* PbGeBr4 (No. 10): DD-r²SCANH calculated lowest direct bandgap 3.697 eV
* Ga4AlP5 (No. 160), +0.8% biaxial strain parallel to (0001): DFT-PBEsol average volume per atom 20.4 Å^3/atom
* C2H10N2Se5 (No. 18): HSE06+D3(BJ) calculated VBM–CBM gap 1.41 eV
* TiPo (No. 194): DFT (LDA) density of states N(E) averaged over approximately EF ± 0.2 eV 0.881 states/eV per atom, mean magnitude of the group velocity on the Fermi surface 1.920 10⁵ m/s
* Ti4Mn3Rh (No. 123), -4.5% strain applied along the [110] axis: AM05 calculated VBM–CBM gap 0.00 eV
* MgHg3S2Se2 (No. 160): DFT-PBEsol calculated density 6.649 g/cm^3, mean NN distance 2.565 Å, lattice parameter a 4.219 Å, average of the 4 shortest interatomic distances from the Hg site 2.603 Å
* Sn4SiGe3 (No. 160): HLE17 density of states N(E) averaged over approximately EF ± 0.2 eV 0.096 states/eV per atom
* MoTaS2Se2 (No. 187): rev-vdW-DF2 density of states N(E) averaged over approximately EF ± 0.2 eV 0.499 states/eV per atom
* IrAgCoCu (No. 156), fixed IrRhCoCu cell: DFT-PBEsol net magnetic moment μ 0.50 μ_B/atom
* SiH3Br (No. 36): r²SCAN+D3(BJ) average volume per atom 17.2 Å^3/atom
* KUO3 (No. 221): SevenNet-l3i5 (machine-learned potential) (remark: without LO-TO splitting) highest-frequency Γ mode without LO–TO splitting 390 cm⁻¹
* TaP (Fm-3m): PET-OMAD-S (machine-learned potential) longitudinal wave velocity of the polycrystalline aggregate 5.016 km/s, speed of sound (shear waves, polycrystal) 2.395 km/s, elastic Debye temperature θD 319.6 K